Computed values

Compound, Symmetry, Case, Method, Remark, Result
a-InGaZnO (In:Ga:Zn = 1:1:4), -, "O atom (neighbours Ga at 1.84 Å (which has 4 O), Zn at 1.95 Å (4 O), Zn at 1.98 Å (5 O), Zn at 2.29 Å (4 O); 3.01 Å from the defect) at interstitial H (charge -1; as H on metal; nearest metals Zn at 1.6 Å, Zn at 1.7 Å, In at 2.9 Å, In at 2.9 Å and Zn at 3.0 Å)", LAK on r2SCAN geometries, such values missed their lab check; a learned potential made the glass; usually not the lowest form at this charge, quadrupole coupling C_Q of ¹⁷O -2.83 MHz; field-gradient asymmetry η 0.55
α-quartz SiO2(0001) with 9.7 geminal silanols per nm², -, "reaction O-H* + WF6 → O-WF5* + HF (first ligand exchange), lateral cell size 1.44 nm²", r2SCAN+rVV10, -, "highest occupied level of the slab (before the step, relative to vacuum) -8.38 eV; lowest unoccupied level of the slab (before the step, relative to vacuum) -1.92 eV; highest occupied level of the slab (after the step, with any gaseous product gone, relative to vacuum) -8.45 eV; lowest unoccupied level of the slab (after the step, with any gaseous product gone, relative to vacuum) -5.23 eV"
layered hexagonal (held flat) Al0.75Sc0.25N with Hf on 6.25% of the cation sites and compensating vacancies on 2.08% of the cation sites, -, "clamped to the wurtzite phase's (0001) plane at +1% biaxial strain, one quasi-random Al32Sc12Hf3N48 cell", r2SCAN+rVV10, -, mean Bader charge of Al 2.52 e; mean Bader charge of Sc 1.87 e; mean Bader charge of Hf 2.33 e; mean Bader charge of N -2.29 e
"Ge(100)-(2×1) with mixed OH/H termination (one OH and one H on every dimer, all OH on a common side of the row) in which 2.3 OH/nm² have been swapped for Cl", -, "reaction OH(surface) + 1/2 Cl2(g) → Cl(surface) + 1/2 O2(g) + 1/2 H2(g), A = 1.28 nm² per surface cell", r2SCAN+rVV10, this method missed its lab check on metals, mean reaction energy (from zero up to this coverage) 0.92 eV
3C-SiC, F-43m, "Mg substituting for Si (Mg_Si), total magnetic moment 2 μB for q = 0 and 1 μB for q = -1", DD-r2SCAN, "the carrier changes its orbital on the way; such barriers missed their lab check, and real ones can be far lower", Marcus capture barrier (electron capture at charge 0) 1.22 eV; Marcus capture barrier (hole capture at charge -1) 0.27 eV
gaseous IrCp(CO)(NCMe), -, name: (acetonitrile)(carbonyl)(cyclopentadienyl)iridium, PBE0-D3(BJ)//ωB97X-D3(BJ), not checked against measurements; the ion may have a lower form, adiabatic electron affinity 0.55 eV
slab of hexagonal wurtzite ZnO(0001) in contact on both sides with the (0001) surface of short-circuited zirconium electrodes, -, "8 cation layers, hcp Zr electrodes strained to the film's in-plane lattice, single domain", r2SCAN+rVV10, "the same calculation in HSE06 missed its lab check; an interface reacted; sensitive to the k-mesh; a band edge is near the Fermi level in r2SCAN+rVV10, so carriers may spill into the film", electron barrier (interface that the polarization points away from) -0.18 eV; electron barrier (interface that the polarization points toward) -0.27 eV; hole barrier (interface that the polarization points away from) 1.37 eV; hole barrier (interface that the polarization points toward) 1.46 eV
amorphous Ga-Zn oxide (Ga:Zn = 1:2), -, "O atom (of a hydroxyl; neighbours Ga at 1.96 Å (which has 6 O), Zn at 2.07 Å (4 O); H at 0.970 Å; 0.97 Å from the defect) at interstitial H (charge -1; as a hydroxyl; nearest metals Ga at 2.4 Å, Ga at 2.6 Å, Zn at 2.6 Å, Zn at 2.8 Å and Zn at 3.0 Å)", HSE06 on r2SCAN geometries, "such values missed their lab check; a learned potential made the glass; metals trap two of the electrons, and in HSE06 such forms are almost never as stable as charge +1", quadrupole coupling C_Q of ¹⁷O -6.18 MHz; field-gradient asymmetry η 0.34
monoclinic ZrO2, P21/c, "Ba on Zr's site, net spin 2 μB at charge +2 and 1 μB at charge +1", HISS, "the same atoms are lower as another defect; the host also self-traps holes; from an extrapolated curve; such barriers missed their lab check, and real ones can be far lower", classical capture barrier from the configuration-coordinate curves (hole capture at charge +1) 0.02 eV; Marcus capture barrier (hole capture at charge +1) 0.03 eV
AlSb, -, Bi substituting for Sb (Bi_Sb), HSE06, -, only stable charge 0.00 e
reaction CH3C(CH2)C(CH3)CH3* → dmbd* + H* on Al/Ru-terminated RuAl(110), -, "dmbd: 2,3-dimethylbutadiene", harmonic transition-state theory on rev-vdW-DF2, this method missed its lab check on barriers, "log10 of the forward rate constant in s⁻¹ (200 °C) 11.8; log10 of the forward rate constant in s⁻¹ (300 °C) 11.9; log10 of the forward rate constant in s⁻¹ (400 °C) 12.0; log10 of the backward rate constant in s⁻¹ (300 °C, per site at unit coverages) 7.1"
m-HfO₂, -, "pair made of S substituting for O and a Cu interstitial (S_O–Cuᵢ), most stable configuration of each charge state", DD-r2SCAN, not checked against measurements, "lowest principal value of the elastic dipole (positive if it expands the crystal) (charge -1, Fermi level at the valence band top) 14.7 eV; middle principal value of the elastic dipole (positive if it expands the crystal) (charge -1, Fermi level at the valence band top) 26.5 eV; highest principal value of the elastic dipole (positive if it expands the crystal) (charge -1, Fermi level at the valence band top) 39.0 eV"
Al₂Pt, Fm-3m, "Na in solid solution, Δμi ≤ 0 and vacancy E_f ≥ 0 as the only bounds on the rich limits, no limits from other compounds", RPBE on r2SCAN geometries, the same calculation in r2SCAN missed its lab check, "equilibrium activation energy of diffusion by Al vacancies, from its most stable site (Pt-rich) 1.33 eV; equilibrium activation energy of diffusion by Al vacancies, from its most stable site (Al-rich) 2.70 eV"
H₃O⁺-mediated Si–N hydrolysis in the SiN_x cluster model Si(OH)₃-NHSiH₃ in aqueous acid, -, "+1 explicit H2O, [etchant] = 1 M, associative route", DLPNO-CCSD(T)/CBS//B3LYP-D4 plus ωB97M-V/SMD solvation, this method missed its lab check; with so few waters the barrier may be far off; ωB97M-V's Si-N barriers are far below those from measured etch rates, "Gibbs energy barrier at 25 °C (largest rise from the reactants or any minimum reached first) 26.6 kJ/mol; log10 of the Eyring rate per bond in s⁻¹ (25 °C, 1 mol/L of etchant) 8.1"
"surface reaction CH₃CH(CH₃)CH₃* → CH₃CH(CH₂)CH₃* + H* over η2-CuAl(001) (Al/Cu termination, b < c < a setting)", -, -, RPBE//rev-vdW-DF2, -, energy of the transition state relative to the gas-phase reactant 1.81 eV
NaCl-type AlN with 12.5% Mg and 12.5% Hf substitution on the cation sublattice, -, "cell and ions relaxed to zero stress, single Al₃₆Mg₆Hf₆N₄₈ SQS cell", LDA, the same calculation in r2SCAN+rVV10 missed its lab check, energy relative to the wurtzite phase 120.4 meV per formula unit
a regular Ga-O bond near the interface of Al2SiO5 on GaN(0001), -, "0.1 Å into the amorphous Al2SiO5 from interface 1, the Ga face, (0001), of GaN against Al2SiO5, total charge 0, reaction: Ga-O + H2 → Ga-H + H-O", HSE06, one path at one site in one model; not checked against measurements, energy of the initial state relative to the neutral site alone and H2 in the gas 0.95 eV; energy of the transition state relative to the neutral site alone and H2 in the gas 2.12 eV
ZnO, -, "Rh substituting for Zn (Rh_Zn), charge +2, spin 1/2, about Cs symmetry, nucleus: O with 4 Zn at 1.94 to 1.98 Å, 4.95 Å from the atom with the most spin, mean of 2 alike", PBEsol on HSE06 geometries, -, isotropic ¹⁷O hyperfine coupling a -3.91 MHz; axial ¹⁷O hyperfine coupling b (A∥ = a + 2b) -1.91 MHz; quadrupole coupling eQVzz/h of ¹⁷O -0.46 MHz; net spin on the atom (in its Voronoi cell) 0.011 electrons
an O dangling bond (backed by one Si) with added F near the interface of SiO2 on Si(001) (model 2), -, 3.8 Å into the amorphous SiO2 from interface 2, HSE06, one site in one model; one charge is only metastable; a lower structure may be missing; the passivant doesn't stay bonded at the defect; the defect moves or rebonds away from this site; a nearby site is lower; a lower state of another sort isn't counted; its depth differs with its charge; this method missed its lab check, transition level above valence band of Si (0/-1) -1.29 eV
"O/Ru(0001) at θ = 1/4 ML, hcp hollow sites, (2×2)", -, "gain peak (mostly the antisymmetric C-H stretch of CH3 bonded to Al) in the infrared difference spectrum (after less before, reacting groups only, field normal to the surface, 20 cm-1 line width) of the step AlMe3 → AlMe2* + Me*, A_cell = 1.0 nm²", r2SCAN+rVV10, not checked against measurements; the product may have lower forms, "infrared intensity gained (per cell, as that of one line of the same height) 2.3 km/mol"
one additional He atom incorporated in an amorphous TaN matrix, -, "in one cell, at the most stable site, with nearby atoms N 2.36, N 2.40, N 2.48, N 2.53, N 2.57, N 2.63, Ta 2.81, Ta 2.81, Ta 2.89, Ta 3.00, Ta 3.08, Ta 3.13, Ta 3.22, Ta 3.36, Ta 3.36, Ta 3.37 Å away", r2SCAN, a learned potential made the glass, Bader charge of He -0.05 e; rough partial volume of He 1.6 Å³; largest displacement of a host atom (one of N) 0.05 Å
the reactant complex of the gas-phase ligand exchange Cu(P(CH3)3)(acac) + Zn(C2H5)2 → Cu(P(CH3)3)(C2H5) + Zn(C2H5)(acac), -, singlet; acac: acetylacetonate, PBE0-D3(BJ)//ωB97X-D3(BJ), not checked against measurements, enthalpy at 298 K relative to the separated reactants -64.0 kJ/mol
P21/c monoclinic phase of HfO₂ with La dopants on 6.25% of cation sites and V co-dopants on 6.25%, -, "cell and ions relaxed to zero stress, single Hf₂₈La₂V₂O₆₄ SQS cell", r2SCAN+rVV10, -, mean Born effective charge of La 4.34 e; mean Born effective charge of Hf 5.20 e; mean Born effective charge of V 5.43 e; mean Born effective charge of O -2.58 e
Lu-doped polar orthorhombic ZrO₂ (Pca2₁) with Lu on 6.25% of cation sites and charge-compensating vacancies on 1.56% of O sites, -, "in-plane cell vectors of the polar phase's (111) plane scaled by +2% biaxial strain, own orientation of lowest energy, one special quasi-random Zr₃₀Lu₂O₆₃ cell", r2SCAN, not checked against measurements, shortest edge of the pseudocubic cell 5.123 Å; middle edge of the pseudocubic cell 5.152 Å; longest edge of the pseudocubic cell 5.331 Å
(111) surface of TiN with a full NH overlayer where the next nitrogen layer would lie, -, "O atom (in C4H10AlO; bonded to C and Al; accepting an H bond from N) of the adsorbed product of the step N-H* + AlMe2(OiPr) → N-AlMe(OiPr)* + CH4, adsorbate coverage of 1.08 per nm²", r2SCAN ΔSCF on r2SCAN+rVV10 geometries, not checked against measurements; an idealized termination; the product may have lower forms; the hole is probably overscreened in this small cell, "core-level O 1s binding-energy shift (relative to O bonded to C and Al in gaseous AlMe2(OiPr), after adding the adsorbate-free surface's work function) -2.84 eV; final-state (screening) part of the O 1s shift (relative to O bonded to C and Al in gaseous AlMe2(OiPr), after adding the adsorbate-free surface's work function) -1.58 eV"
"free-standing Hf₀.₅Zr₀.₅O₂ slab (parent phase: antipolar orthorhombic Pbca, orientation: (201), cation layers: 8)", -, "cations ordered in alternating Hf and Zr planes, 3 H₂O added to each face of the 75 Å² surface cell, Miller indices for a 10.0 × 5.2 × 5.1 Å cell", one-shot HSE06 on r2SCAN+rVV10 orbitals and geometries, not checked against measurements; sensitive to the arrangement of H; the k-mesh can miss a band edge, "electron affinity (from the bulk band edge, face with the higher vacuum level) 2.35 eV; electron affinity (from the bulk band edge, face with the lower vacuum level) 2.00 eV"
"shorted KNbO₃-based FeCAP (P4mm phase, (001) orientation) with Au(001) electrodes", -, "16 cation-containing layers, NbO₂/KO lower/upper terminations, face-centred cubic Au strained into registry with the film, atomically abrupt, monodomain, after spontaneous down-to-up polarization reversal", r2SCAN+rVV10, "the same calculation in HSE06 missed its lab check; sensitive to the k-mesh; a band edge is near the Fermi level in r2SCAN+rVV10, so carriers may spill into the film", electron barrier (interface that the polarization points away from) 0.21 eV; electron barrier (interface that the polarization points toward) 1.49 eV; hole barrier (interface that the polarization points away from) 1.78 eV; hole barrier (interface that the polarization points toward) 0.50 eV
wet-etch step hydrolysing the Ge-H bond of GeH(SiH₃)₂-H (SiGe cluster model) with water and assisting NH₃, -, "3 extra explicit H2O, [etchant] = 1 M, direct route, no adduct", r2SCAN-D4/SMD//B3LYP-D4, this method missed its lab check; the change with temperature is unreliable; ωB97M-V's barriers for Ge and SiGe are far above those from measured etch rates, "log10 of the Eyring rate per bond in s⁻¹ (80 °C, 1 mol/L of etchant) -7.3"
α-Al2O3, R-3c, "W on Al's site, net spin 2 μB at charge -1 and 1 μB at charge -2", HISS, one charge is never the lowest (negative U); a lower state was found; such values missed their lab check, emission width at 0 K (hole capture at charge -2) 0.65 eV
rock salt Al0.67Sc0.33N with Si on 2.08% of the cation sites and C on 2.08% of the anion sites, -, "stress-free, one quasi-random Al31Sc16SiCN47 cell", HSE06 on r2SCAN+rVV10 geometries, the same calculation in r2SCAN+rVV10 missed its lab check, energy relative to the wurtzite phase 135.5 meV per formula unit
ZrSi2, Cmcm, "dissolved Al, rich limits set by the pure elements or spontaneous vacancies, ignoring other compounds", PBEsol on r2SCAN geometries, the same calculation in r2SCAN missed its lab check, "equilibrium activation energy of diffusion by Si vacancies, from its most stable site (Zr-rich) 1.29 eV; equilibrium activation energy of diffusion by Si vacancies, from its most stable site (Si-rich) 2.43 eV"
VP₂, C2/m, "r2SCAN-relaxed structure, b < c < a", HSE06, "its Fermi surface is small, so slight doping could change this greatly", mean Fermi velocity 4.26 ×10⁵ m/s